Computed values

Crystal; System; Method; Shortest bond from adsorbate Ru to surface Ru [Å]; Shortest bond from adsorbate C to surface Ru [Å]; Shortest bond from adsorbate H to surface Ru [Å]; Longest Ru-C bond length within the adsorbate [Å]; Longest C-C bond length within the adsorbate [Å]; C-H bond length within the adsorbate [Å]
Ru(tmm)(CO)2 adsorbed on Ru(0001); tmm: trimethylenemethane; rev-vdW-DF2; 2.40; 2.01; 2.00; 2.19; 1.50; 1.15